Compound; Case; Functional; Remark; Result
amorphous InGaZnO4 of low density (5.53 g/cm³); "Zn atom (neighbours O at 1.87, 1.92 and 1.98 Å; nearest metal In at 2.68 Å; 2.61 Å from the defect) at an O vacancy holding one H (charge 0; as H on metal; the missing O was bonded to 2 In, 1 Ga and 1 Zn; nearest metals Ga at 1.8 Å, In at 2.0 Å, In at 2.5 Å, Zn at 2.6 Å and In at 3.2 Å)"; HSE06 on r2SCAN geometries; "a learned potential made the glass; this form is never the stable one in HSE06"; "atomic s spin population ρ_s in the PAW sphere 0.020 electrons; p-orbital spin population in the atom's PAW sphere 0.043 electrons; d-projected spin population within the atomic PAW sphere 0.021 electrons"
a-Ga-Zn-O (cation ratio Ga:Zn = 1:2); "H atom (neighbours Ga at 1.70 Å (which has 3 O), Zn at 1.74 Å (2 O); nearest O at 2.56 and 2.90 Å) at an O vacancy holding one H (charge 0; as H on metal; the missing O was bonded to 2 Ga and 1 Zn; nearest metals Zn at 1.6 Å, Ga at 1.9 Å, Ga at 2.1 Å, Zn at 3.1 Å and Zn at 3.5 Å)"; LAK on r2SCAN geometries; "a learned potential made the glass; this form is never the stable one in HSE06"; atomic s spin population ρ_s in the PAW sphere 0.026 electrons
a-Ga-Zn-O (cation ratio Ga:Zn = 5:1); "O atom (neighbours Ga at 1.79 Å (which has 3 O), Ga at 1.82 Å (4 O), Zn at 2.08 Å (5 O); 3.11 Å from the defect) at an O vacancy with one H 2.2 Å away (charge 0; as H on metal; the missing O was bonded to 2 Ga and 1 Zn; the metals nearest to the vacant site are Ga at 1.8 Å, Ga at 2.0 Å, Zn at 2.4 Å, Ga at 3.1 Å and Ga at 3.1 Å)"; LAK on r2SCAN geometries; "a learned potential made the glass; this form is never the stable one in HSE06"; "atomic s spin population ρ_s in the PAW sphere 0.002 electrons; p-orbital spin population in the atom's PAW sphere 0.063 electrons"
amorphous In-Ga-Zn oxide (In:Ga:Zn = 10:1:1); "O atom (neighbours In at 2.16 Å (which has 5 O), In at 2.30 Å (6 O), In at 2.30 Å (4 O), In at 2.40 Å (5 O), In at 2.48 Å (5 O); 2.68 Å from the defect) at an O vacancy holding one H (charge 0; as H on metal; the missing O was bonded to 2 In and 1 Ga; nearest metals Ga at 2.1 Å, In at 2.4 Å, In at 2.8 Å, In at 3.2 Å and In at 3.5 Å)"; r²SCAN; "a learned potential made the glass; it may ionize in a larger cell; this form is never the stable one in HSE06"; "atomic s spin population ρ_s in the PAW sphere 0.006 electrons; p-orbital spin population in the atom's PAW sphere 0.041 electrons"